Simulation summary

DFT-PBE run on Rb6Cu2F9 (No. 8) finished: maximum atomic magnetic moment μ_max = 0.69 μB, μ0M = 0.03 T, energy gain of the FM state over the most stable alternative spin configuration = 0.0 meV per magnetic atom
PBEsol, fully quasi-harmonic run on Li10Ca2O7 (No. 164) finished: direction-averaged CLTE (PBEsol, full QHA, T = 300 K) = 22.2 ppm/°C
r2SCAN+rVV10 run on Na2PbO(OH)2 (No. 129) finished: calculated density = 4.92 g/cm^3, energy relative to competing phases = 43 meV per atom, atomisation energy per atom = 3.70 eV per atom
DFT-HSE06 run on ReO3-type ScF3 finished: calculated electronic band gap = 8.83 eV
DFT-r2SCAN run on ordered Ba0.25Ca0.75Se (No. 221) finished: calculated density = 4.06 g/cm^3, energy relative to competing phases = 99 meV per atom, atomisation energy per atom = 4.54 eV per atom
DFT-r2SCAN run on YbLuO3 (R3c) finished: magnetization M = 0.20 Bohr magnetons per atom
DFT-HSE06 run on Li5MnN4 (P-4m2) finished: calculated smallest valence-to-conduction band separation at the same k-point = 1.88 eV
DFT-PBE run on Lu7Ir2Te2 (No. 44) finished: volume per atom = 25.4 Å³/atom